{"formula": "bare Ru(0001)", "case": "reaction HfCl4 → HfCl3* + Cl* at a full inhibitor layer of 1,3-dimethylimidazol-2-ylidene (bound by IMe → C5H7N2* + ½ H2; 3.8 per nm²), 1.57 nm² cell", "xc": "optB88-vdW//r2SCAN+rVV10", "remark": "not checked against measurements; an unconfirmed saddle", "transition-state energy referenced to the reactants at infinite separation [eV]": 1.41, "transition-state energy relative to the adsorbed state [eV]": 2.04, "change in transition-state energy due to the inhibitor (inhibited − uninhibited, most favorable site on each) [eV]": 3.65}
{"formula": "ruthenium aluminide", "sg": "No. 221", "case": "one O atom captured by the Ru monovacancy, O adjacent to 2 Al and 3 Ru", "xc": "r2SCAN meta-GGA", "closest O-Al contact [angstrom]": 1.78, "closest O-Ru contact [angstrom]": 2.14, "separation between O and the nearest non-vacant Al site of the ideal lattice [angstrom]": 1.49, "distance from O to the nearest Ru vacancy [angstrom]": 2.1}
{"formula": "free-standing (111) slab of monoclinic (P21/c) HfO2 with 3 cation layers", "case": "49 Å² surface cell, 4 H2O added to each of the top and bottom faces", "xc": "HSE06 on r2SCAN+rVV10 geometries", "remark": "not checked against measurements; sensitive to the arrangement of H; the k-mesh can miss a band edge", "ionisation potential averaged over the two faces [eV]": 7.06, "electron affinity χ (two-surface average) [eV]": 1.02, "calculated energy band gap (counting any surface states) [eV]": 6.04}
{"formula": "Ga–Sb bond cleavage in GaCl2(H2O)-SbH2 (a cluster model of GaSb) by HCl in aqueous solution", "case": "pathway with the new ligand coordinating to the metal first, 3 additional explicit waters, preformed etchant complex at 1 mol/L", "xc": "ωB97M-V/SMD//B3LYP-D4", "remark": "this method missed its lab check; the change with temperature is unreliable; the metal has fewer neighbors than in many solids, so may react far more easily than its film; the metal may hold too few waters; ωB97M-V's barriers on metals are below measured ones", "largest free energy barrier at 80 °C measured from the reactants or any preceding minimum [kJ mol⁻¹]": 70.5, "log10 of the reaction rate per bond in 1/s from the Eyring equation at 80 °C with the preassociated etchant complex at 1 M": 2.4}
{"formula": "calcium–barium neutral-atom pair in isolation", "case": "positive sign corresponds to δ+ on Ba, lowest electronic state obtained", "xc": "scalar-relativistic r2SCAN", "remark": "the basis may hold a barely bound electron too tightly", "dipole moment at a separation of 0.6 Å [D]": -4.31}
{"formula": "zinc blende silicon carbide", "case": "interstitial N atom, 3C polytype, charge 0, spin 1/2, about C2v symmetry, nucleus: Si with 1 N at 1.70 Å and 3 C at 1.85 to 1.90 Å, 2.52 Å from the atom with the most spin, mean of 2 alike", "xc": "DD-PBE0 on HSE06 geometries", "net spin within the atom's Voronoi cell [electrons]": 0.021}
{"formula": "bare Au(111) surface", "case": "ordered monolayer of the thiol C7H8S (R-SH → RS* + ½ H2, R = benzyl), 3.43 molecules/nm², 1 per cell", "xc": "rev-vdW-DF2", "remark": "this kind of calculation missed its lab check; without the metal adatoms that real thiolates bind; without the herringbone reconstruction", "d_SAM (top uncoated-surface atom to top adsorbate atom, excl. H) [angstrom]": 6.1}
{"formula": "elementary step SiHCl3* + * → SiHCl2* + Cl* on tetragonal MoSi2(112) with Si termination", "xc": "RPBE//rev-vdW-DF2", "transition-state energy referenced to the vapour-phase reactant [eV]": 1.04}
{"formula": "gas-phase DEA reaction Ni(O)H + e⁻ → NiH + O⁻", "xc": "CCSD(T)//ωB97X-D3(BJ)", "remark": "not checked against measurements; a ground state's spin is unsure", "0 K thermochemical limit for the reaction [eV]": 1.60}
{"formula": "monoclinic zirconium dioxide", "sg": "No. 14", "case": "oxygen–zirconium divacancy, charge -1, spin 1/2, on the O site with 3 Zr at a mean 2.09 Å, about C1 symmetry, nucleus: O with 3 Zr at 2.06 to 2.17 Å, 2.6 Å from the atom with the most spin", "xc": "HSE06 hybrid DFT", "remark": "this charge is never the stable one", "principal component of A(¹⁷O) with the smallest absolute value [MHz]": -3.75, "oxygen-17 hyperfine interaction tensor eigenvalue with the middle absolute value [MHz]": -4.01, "largest-magnitude principal value of the ¹⁷O hyperfine tensor [MHz]": -26.8, "A_iso^core(¹⁷O) [MHz]": 6.21}
{"formula": "gaseous MoCp2(OH)2", "case": "name: bis(cyclopentadienyl)dihydroxomolybdenum", "xc": "B2GP-PLYP-D3(BJ)//ωB97X-D3(BJ)", "remark": "not checked against measurements; a ground state's spin is unsure", "adiabatic electron affinity including structural rearrangement of the anion [eV]": 0.34, "E(neutral) − E(anion) at the rearranged anion geometry [eV]": 1.96}
{"formula": "*CH3I → *CH3 + *I over Mo(321)", "xc": "harmonic transition-state theory on RPBE//rev-vdW-DF2", "200 °C forward rate constant, log10(k/s⁻¹)": 10.1, "300 °C forward rate constant, log10(k/s⁻¹)": 10.6, "400 °C forward rate constant, log10(k/s⁻¹)": 10.9, "log10 of the reverse rate constant in s⁻¹ at 300 °C, per site at unit coverages": -8.8, "log10 of the reactive sticking probability at 300 °C": -0.1}
{"formula": "otherwise H-terminated Si(001)-2×1", "case": "band of the rock of GeH3 bonded to Ge (4 modes per cell) at the reacting site after the step Ge2H6(g) → GeH3* + GeH3* (at the two atoms of one dimer (bare Ge and bare Ge)), 2.4 nm² per periodic cell", "xc": "rev-vdW-DF2", "remark": "the product may have lower forms", "intensity-weighted mean harmonic frequency [cm^-1]": 439}
{"formula": "β-gallium(III) oxide", "case": "Mg atom occupying a Ga lattice site, 4i Wyckoff site, 6 O neighbours, mean distance 2.00 Å, most favourable growth conditions, Δμ_Mg = -5.22 eV and Δμ_Ga = -3.57 eV relative to the elemental phases", "xc": "r2SCAN with HSE06 band edges", "remark": "not checked against measurements", "defect formation energy of the +1 charge state for E_F at the valence band edge [eV]": 2.26, "defect formation energy of the -1 charge state for E_F at the valence band edge [eV]": 3.20, "E_form (E_F at midgap) [eV]": 1.10}
{"formula": "Si(100)-(2×1), with one Cl on each dimer atom versus amorphous HfO2 with 6.7 OH per nm²", "case": "initial uptake of MoO2Cl2 after the inhibitor butanethiol (100 Pa; a full layer wherever it stays), precursor at 10 Pa", "xc": "transition-state theory on rev-vdW-DF2//r2SCAN+rVV10 (no better than guessing on published processes)", "remark": "this method missed its lab check on sticking probabilities; first steps on ideal surfaces, not a film's selectivity; one patch of a glass that a learned potential made; the limits are for a further step that takes 1 s or no time; this approach missed its lab check on selectivity", "lower bound for the base-10 logarithm of the ratio of uptake rates on Cl-passivated Si versus HfO2 at 250 °C": -14.3, "upper bound on log10 of the ratio of the uptake rate on Cl-terminated Si to that on HfO2 at 250 °C": -3.4}
{"formula": "ruthenium–rhodium neutral-atom pair in isolation", "case": "lowest-energy state found, with respect to the isolated atoms", "xc": "scalar-relativistic MP2", "remark": "not checked against measurements; less sure, as one determinant describes the pair poorly; far from CCSD(T), as second order isn't enough", "interaction energy at a separation of 1.8 Å [eV]": -3.370}